Computed values

Formula  Space group  Case  Method  Remark  Result
HfTa2AlC2  P63/mmc  N substituting for C, 1 in 16  PET-OMAD-S (machine-learned potential)  -  substitutional energy -1.4 eV
W3B(010) surface  Cmcm, #63  4.6 Å film  GGA-PBEsol  -  electronic DOS in a window of about ±0.2 eV centered on the Fermi energy 0.840 states/eV per atom
orthorhombic Al6Mn  -  substitutional nickel on the manganese site (NiMn), 1 in 4  r2SCAN meta-GGA  -  a 7.437 angstrom; cell length b 6.426 angstrom; c 8.730 angstrom; mean dopant–neighbour distance over the 10 closest atoms 2.553 angstrom; relative variation of the volume per atom -0.291 %
Ga5AgCa6(010) surface  Cmmm, #65  15.3 Å film  BEEF-vdW  doubtful: the cells may differ in a second way, such as a distortion that only some of them made, so their differences needn't come from the stated change  electronic DOS in a window of about ±0.2 eV centered on the Fermi energy 0.517 states/eV per atom
ilmenite-type zinc tin trioxide(0001) surface  R-3, #148  9.4 Å film  GGA-PBEsol  -  CBM depth below vacuum 4.9 eV
Mo3Ti5  Pmm2, #25  -  HSEsol  -  electronic DOS in a window of about ±0.4 eV centered on the Fermi energy 0.934 states/eV per atom
GaTi4GeN2(11-20) surface  P-6m2, #187  4.5 Å film  GGA-PBEsol  -  work function Φ 3.5 eV
face-centered cubic cobalt metal  -  substitutional hafnium impurity (HfCo), 1 in 27  GGA-PBEsol  -  electronic DOS in a window of about ±0.4 eV centered on the Fermi energy 1.142 states/eV per atom; spin polarization near the Fermi level -59.11 %; cell spin magnetic moment 39.29 Bohr magnetons; maximum site-projected spin moment 1.673 Bohr magnetons
Mo2VTiN4  P-6m2, #187  substitutional sulfur on the nitrogen site (S_N) (next to 3 Mo and 3 V), 1 in 16  rev-vdW-DF2  -  electronic DOS in a window of about ±0.4 eV centered on the Fermi energy 0.419 states/eV per atom
Ti2WZr2C5  R3m, #160  neutral vacant tungsten site (VW), 40-atom cell  r2SCAN+SOC  -  electronic DOS in a window of about ±0.4 eV centered on the Fermi energy 0.222 states/eV per atom
AuBa2Se(010) surface  Pmmn, #59  13.1 Å film  SOGGA  doubtful: it includes the strain energy of another functional's geometry  surface energy 0.4 J/m^2
Ga2Pd3Mg3(001) surface  Cmcm, #63  13.1 Å film  HSE12s  -  electronic DOS in a window of about ±0.2 eV centered on the Fermi energy 0.293 states/eV per atom